Calculated properties

BiGe₂S₅Sb (space group #8) / PET-OMat-S (machine-learned potential) (remark: doubtful: the cell and its end members may not have kept one structure) / energy of mixing from Ge2Bi2S5 and Ge2Sb2S5 in the Cm structure 0.518 meV/atom